First-principles data

Calculations on an antimony-for-magnesium substitution in Zn7MgSe8 (F-43m) (an ordered alloy) with r²SCAN with HSE06 band edges yield a highest stable charge of 2 e and a lowest stable charge of 0.00 e.